DFT results

Calculations on the reaction RuO(cymene)* → Ru(cymene)* + O* on Ru(0001) (cymene: p-cymene) with optB88-vdW//rev-vdW-DF2 (remark: this method puts whole depositions too far uphill) yield a reaction energy E_rxn, non-interacting separate adsorbates of -0.56 eV.

With RPBE//rev-vdW-DF2, we obtain for the reaction Al(N(CH3)2)(CH3)* → Al(CH3)* + N(CH3)2* on Mo(111) (remark: this method puts whole depositions too far uphill) a reaction energy E_rxn, non-interacting separate adsorbates of 0.21 eV.